Within r2SCAN on HSE06 geometries, a defect pair of a N self-interstitial and B at the Al position in AlN (charge +1, spin 1, about Cs symmetry, nucleus: N with 4 Al at 1.84 to 1.87 Å, 2.64 Å from the atom with the most spin) (remark: the ground state is unsure; in a test radical the isotropic part was over 25% off the all-electron value) is found to have a ¹⁴N Fermi contact hyperfine constant of 3.69 MHz and a nitrogen-14 anisotropic hyperfine parameter (A∥ − a)/2 of 1.32 MHz.